Simulation summary

Crystal	Case	Theory	Result
post-reaction complex for the gas-phase ligand metathesis HfF4 + In(CH3)3 → Hf(CH3)F3 + In(CH3)2F	spin-zero state	ωB97X-D3(BJ)	In–F distance (bond formed in the reaction) 2.19 angstrom; Mayer bond order of the In–F bond formed in the reaction 0.29
intermediate species in the vapor-phase ligand exchange of InF3 with SiH2I2 producing InF2I and SiH2FI	singlet, not on the pathway, new bonds present alongside those to be cleaved	ωB97X-D3(BJ)	scissile In–F bond distance 2.11 angstrom; Mayer bond order of the reaction's scissile In–F bond 0.38; scissile Si–I bond distance 2.60 angstrom; Mayer bond order of the reaction's scissile Si–I bond 0.79; In–I distance (bond formed in the reaction) 2.69 angstrom; Mayer bond order of the In–I bond formed in the reaction 0.67